First-principles data

PBEsol on r²SCAN geometries predicts that substitutional K on the Ru site in amorphous Ru₇₀Ta₃₀ (average over sites) (remark: not checked against measurements; a learned potential made the glass; some hops differ from the host atom's; only 1 site gave a value; sites were chosen for an easy hop of the host's atom) has a binding energy to a neighbouring Ru vacancy (positive if they attract) of 2.76 eV.

r²SCAN predicts that substitutional Zr on the Ru site in amorphous Ru₅₀Ti₅₀ (average over sites) (remark: not checked against measurements; a learned potential made the glass; only 2 sites gave a value; sites were chosen for an easy hop of the host's atom) has a binding energy to a neighbouring Ru vacancy (positive if they attract) of -0.11 eV.

r²SCAN gives substitutional Ta on the Ru site in amorphous Ru₅₀Ta₅₀ (average over sites) (remark: not checked against measurements; a learned potential made the glass; only 1 site gave a value; sites were chosen for an easy hop of the host's atom) a binding energy to a neighbouring Ru vacancy (positive if they attract) of -0.09 eV.

r²SCAN predicts that substitutional Zn on the Ru site in amorphous Ru₈₀P₂₀ (average over sites) (remark: not checked against measurements; a learned potential made the glass; sites were chosen for an easy hop of the host's atom) has a binding energy to a neighbouring Ru vacancy (positive if they attract) of 0.20 eV and a barrier to hop into a neighbouring Ru vacancy of 0.39 eV.

PBEsol on r²SCAN geometries predicts that substitutional Ga on the Ru site in amorphous Ru₅₀Zr₅₀ (average over sites) (remark: not checked against measurements; a learned potential made the glass; some hops differ from the host atom's; sites were chosen for an easy hop of the host's atom) has a binding energy to a neighbouring Ru vacancy (positive if they attract) of -0.09 eV.

PBEsol on r²SCAN geometries predicts that substitutional Pt on the Ru site in amorphous Ru₅₀Zr₅₀ (average over sites) (remark: not checked against measurements; a learned potential made the glass; sites were chosen for an easy hop of the host's atom) has a binding energy to a neighbouring Ru vacancy (positive if they attract) of 0.03 eV and a barrier to hop into a neighbouring Ru vacancy of 0.99 eV.